{"formula": "C2 Mn5", "sg": "C2/c", "xc": "r²SCAN", "resistivity times mean free path along worst axis [×10⁻¹⁶ Ω m²]": 36.4, "spin polarisation of current [%]": -14}
{"formula": "Ta3Nb4Mo", "sg": "P4/mmm", "xc": "r²SCAN", "resistivity times mean free path along worst axis [×10⁻¹⁶ Ω m²]": 6.81}